Calculated properties

When a (11-20) slab of AlGa<sub>3</sub>P<sub>2</sub>Sb<sub>2</sub> (P3m1) (thickness t = 10.2 Å) is calculated with HSE06, the calculated minimum direct band gap is 1.464 eV.
When a neutral Cd-on-Te antisite (site 1 of 2) in Cd4Se3Te (P3m1) (48-atom cell, from the pure elements) is calculated with r2SCAN+D3(BJ)-ATM (remark: doubtful: it includes the strain energy of another functional's geometry), the E<sub>f</sub> is 3.21 eV.